Simulation summary

compound, system, method, remark, energy required to desorb the volatile reaction product [eV]
a-SiO2 with 4.1 Si-CH3 groups/nm², "etch step (*O)3Si(CH3) + HF(g) + NH3(g) → (*O)2SiF(CH3) + *OH + NH3(g) (HF breaking the Si-O back bond, with NH3 as the proton's relay), Si site, reactant r(Si-O) = 1.62, 1.64, 1.67 Å and r(Si-C) = 1.85 Å, rupture of the 1.62 Å bond, A_cell = 1.45 nm²", HSE06-D3(BJ)//r2SCAN+rVV10 with a ωB97M-V cluster correction, not checked against measurements; a better way to the gas may need less; may include the release of crowding strain; one patch of a glass that a learned potential made; one site of one small amorphous model, 0.48